Crystal; Case; Theory; Remark; Theoretical dopant-induced band-gap change ΔE_g between host-derived band edges [eV]
P42/mnm phase of SnO2 containing 1.7×10²¹ hydrogen atoms per cm³ in place of 3.12% of its oxygen atoms; periodic dopants in charge state q = 0, undoped lattice parameters from r2SCAN, w/o SOC; TASK on r²SCAN geometries; the same calculation in HSE06 missed its lab check; 0.340
hexagonal MoSe2 (2H, P63/mmc) with 12.5% V occupancy of the Mo site (2.0×10²¹ V atoms/cm³); layered bulk crystal, periodic neutral dopants, pristine r2SCAN+rVV10 cell, no SOC; r²SCAN on r²SCAN+rVV10 geometries; the same calculation in HSE06 missed its lab check; -0.115
Ga-substituted SiGe (F-43m, 3.7% Ga occupancy on the Ge site, 8.7×10²⁰ cm⁻³); chemically ordered alloy, periodic neutral impurities, r2SCAN lattice of the undoped host, spin-orbit coupling neglected; r2SCAN; the same calculation in HSE06 missed its lab check; -0.064
heavily zinc-doped GaN (P63mc, 6.25% of the gallium replaced, 2.7×10²¹ dopant atoms/cm³); periodic dopants in charge state q = 0, undoped lattice parameters from r2SCAN, w/o SOC; TASK on r²SCAN geometries; the same calculation in HSE06 missed its lab check; -0.156
Ge:Al (Fd-3m, [Al] = 6.8×10²⁰ cm⁻³, 1.56% of Ge sites); periodic arrangement of neutral dopant atoms, undoped bulk r2SCAN cell dimensions, without spin-orbit coupling, E_CBM evaluated at L; LAK on r²SCAN geometries; the same calculation in HSE06 missed its lab check; -0.016
Si:Sb (Fd-3m, [Sb] = 9.2×10²⁰ cm⁻³, 1.85% of Si sites); periodic dopants in charge state q = 0, undoped lattice parameters from r2SCAN, w/o SOC; HSE06 on r²SCAN geometries; this method missed its lab check; -0.042
SiGe (F-43m) with Sn on 1.56% of the Ge sites (3.7×10²⁰ cm⁻³); ordered alloy, periodic array of neutral dopants, at the undoped r2SCAN lattice, no spin-orbit coupling; HSE06 on r²SCAN geometries; this method missed its lab check; -0.012
Cd-substituted InP (F-43m, 3.7% Cd occupancy on the In site, 7.3×10²⁰ cm⁻³); ordered doping with neutral centers, lattice parameters constrained to undoped r2SCAN+rVV10 values, excluding spin-orbit coupling; LAK on r²SCAN geometries; the same calculation in HSE06 missed its lab check; -0.044
InP (F-43m) with S on 3.7% of the P sites (7.3×10²⁰ cm⁻³); periodic array of neutral dopants, at the undoped r2SCAN+rVV10 lattice, no spin-orbit coupling; LAK on r²SCAN geometries; the same calculation in HSE06 missed its lab check; -0.099
β-Ga2O3 (C2/m) with Nb on 8.33% of the Ga sites (3.2×10²¹ cm⁻³); periodic array of neutral dopants, site beside 6 O, at the undoped r2SCAN lattice, site symmetry m, no spin-orbit coupling; HSE06 on r²SCAN geometries; "this method missed its lab check; other states lie between the host-like edges"; 0.319
Lu-substituted In2O3 (Ia-3, 3.12% of In atoms replaced, dopant density 9.5×10²⁰ cm⁻³); r2SCAN cell dimensions of the dopant-free crystal, periodic neutral dopants on 6-coordinate sites with O ligands, local point group 2, spin-orbit effects excluded; TASK on r²SCAN geometries; "the same calculation in HSE06 missed its lab check; another form is close in energy, and other methods may prefer it"; 0.096
Ge:Te (Fd-3m, [Te] = 2.0×10²⁰ cm⁻³, 0.463% of Ge sites); periodic arrangement of neutral dopant atoms, undoped bulk r2SCAN cell dimensions, without spin-orbit coupling, E_CBM evaluated at L; TASK on r²SCAN geometries; "not checked against measurements; the band edge that is followed isn't the host's outermost in this method; its carriers are neither clearly free nor bound"; -0.028
4H polytype of SiC (P6₃mc) with arsenic substituted for 2.08% of its silicon atoms (1.0×10²¹ dopants per cm³); ordered neutral k-site dopants, 4 C neighbors, undoped-host lattice (r2SCAN), site sym. 3m, w/o SOC; HSE06 on r²SCAN geometries; "this method missed its lab check; another form is close in energy, and other methods may prefer it"; -0.040
SnO2 (P42/mnm) with H on 1.04% of the O sites (5.7×10²⁰ cm⁻³); periodic array of neutral dopants, at the undoped r2SCAN lattice, no spin-orbit coupling; r2SCAN; the same calculation in HSE06 missed its lab check; 0.126
F-43m phase of SiGe with Ga-for-Ge substitution at 6.25% of the Ge positions (doping level 1.5×10²¹ cm⁻³); chemically ordered alloy, periodic neutral impurities, r2SCAN lattice of the undoped host, spin-orbit coupling neglected; TASK on r²SCAN geometries; the same calculation in HSE06 missed its lab check; -0.086
SnO2 (P42/mnm) with Zr on 2.08% of the Sn sites (5.7×10²⁰ cm⁻³); periodic array of neutral dopants, at the undoped r2SCAN lattice, no spin-orbit coupling; TASK on r²SCAN geometries; the same calculation in HSE06 missed its lab check; 0.094